{"formula": "Cd₅PRu₆", "sg": "Immm, no. 71", "case": "at a pressure of 10 GPa", "xc": "PBEsol", "volume [Å3/atom]": 14.8}
{"formula": "W4ReMo3Sn4", "sg": "Amm2", "xc": "r2SCAN+SOC", "electronic density of states near the Fermi level (within about 0.4 eV) [states/eV per atom]": 0.397}
{"formula": "Co₄FePt₆Zn", "sg": "Pmm2, no. 25", "xc": "HSEsol", "net spin moment [μB/atom]": 1.16}
{"formula": "Mn13Fe3", "sg": "Amm2", "case": "+2.4% biaxial strain in the (100) plane, other dimensions held", "xc": "PBEsol", "remark": "doubtful", "nearest-neighbor distance averaged over all atoms [angstrom]": 2.466, "shortest Mn nearest-neighbour distance [angstrom]": 2.459, "distance from Mn to its farthest first-shell neighbor [angstrom]": 2.575}
{"formula": "As₂In₆PSb₃", "sg": "Cm, no. 8", "xc": "vdW-DF-cx", "volume [Å3/atom]": 31.7}
{"formula": "Au₂O₄PTl", "sg": "I-42m, no. 121", "case": "lattice parameters set to KAu₂PO₄ values", "xc": "r2SCAN", "nearest-neighbor distance averaged over all atoms [angstrom]": 1.907, "average distance from the Tl site to its 18 nearest neighbors [angstrom]": 3.161}
{"formula": "MgBe3Te4", "sg": "P-43m", "xc": "PBEsol", "c44 [GPa]": 32.23, "polycrystalline Poisson's ratio ν (Hill average)": 0.285, "isotropic aggregate VP [km s⁻¹]": 4.323, "polycrystalline shear wave velocity [km s⁻¹]": 2.369, "Debye temperature (elastic) [K]": 269.7}
{"formula": "As₂Fe₃O₈", "sg": "P-1, no. 2", "xc": "r2SCAN", "maximum site-projected spin moment [Bohr magnetons]": 3.481}
{"formula": "AlAs₅BGa₃", "sg": "R3m, no. 160", "xc": "PET-OMat-S (machine-learned potential)", "volume [Å3/atom]": 21.8}
{"formula": "Bi₃MoPRe", "sg": "Cm, no. 8", "xc": "HSE06", "calculated Eg [eV]": 0.00}
{"formula": "AlLiSe₂", "sg": "I-42d, no. 122", "xc": "LDA", "volume [Å3/atom]": 22.2}
{"formula": "CdSn₄Te₅", "sg": "I4, no. 79", "xc": "PBEsol", "volume [Å3/atom]": 30.0}
{"formula": "inverse Heusler CoMn₂Si", "xc": "optB88-vdW", "net spin moment [μB/atom]": 0.75}
{"formula": "C₂PtV₅", "sg": "Immm, no. 71", "xc": "vdW-DF-cx", "electronic density of states near the Fermi level (within about 0.2 eV) [states/eV per atom]": 0.958}
{"formula": "Co₃MnRu₂", "sg": "C2/m, no. 12", "xc": "PBEsol+DMFT", "largest lasting magnetic moment of any d shell in the paramagnetic regime [Bohr magnetons]": 1.193, "largest equal-time local magnetic moment of any d shell [Bohr magnetons]": 2.386, "mass enhancement m*/m": 1.772}
{"formula": "Sn₃Tl₅", "sg": "P4/mmm, no. 123", "xc": "optB88-vdW", "volume [Å3/atom]": 31.1}
{"formula": "AlCo₂Si", "sg": "Fm-3m, no. 225", "case": "spins antiparallel between neighbouring (001) planes", "xc": "PBEsol", "volume [Å3/atom]": 10.7}
{"formula": "MnNi₇", "sg": "Cmmm, no. 65", "case": "lattice parameters set to MnPd₇ values", "xc": "WC", "net spin moment [μB/atom]": 1.07}
{"formula": "CaPS₃", "sg": "R-3, no. 148", "case": "[1-100] axis strained by +4.5%, remaining dimensions unchanged", "xc": "HSE06+D3", "calculated Eg^dir [eV]": 3.891, "elastic strain energy [meV/atom]": 9.150, "σ_uniaxial (tensile > 0) [GPa]": 2.728}
{"formula": "CaO₈Se₂Tl₂", "sg": "R-3m, no. 166", "xc": "r2SCAN", "remark": "doubtful: the cell is unstable against strain in DFT", "bulk modulus B0 [GPa]": 35}
{"formula": "CoH₆NaZn", "sg": "P312, no. 149", "xc": "TASK", "CBM effective mass [m0]": 0.91}
{"formula": "wurtzite AsIn", "sg": "P6₃mc, no. 186", "case": "-0.8% equibiaxial strain in (10-10)", "xc": "SCAN+rVV10", "elastic strain energy [meV/atom]": 2.095, "mean in-plane stress σ∥ (positive = tensile) [GPa]": -0.880}
{"formula": "Nb₃Si₂Sn₂Ti", "sg": "P-3m1, no. 164", "case": "P-3m1 ordering, 20% unlike pairs", "xc": "OFR2", "remark": "doubtful: it includes the strain energy of another functional's geometry", "ΔEf [eV/atom]": -0.26}
{"formula": "CaMnP₂W", "sg": "I-4m2, no. 119", "xc": "PBEsol", "net spin moment [μB/atom]": 0.44}